First-principles data

gaseous FeCp(SiH3)(CO), name: carbonyl(cyclopentadienyl)(silyl)iron | binary-encounter-Bethe (BEB) theory on G0W0 levels//ωB97X-D3(BJ) (remark: not checked against measurements) | electron-impact TICS at 10 eV 0.520 Å² | electron-impact TICS at 12 eV 1.55 Å² | electron-impact TICS at 15 eV 3.77 Å² | electron-impact TICS at 20 eV 8.33 Å² | electron-impact TICS at 30 eV 15.3 Å² | electron-impact TICS at 50 eV 21.2 Å²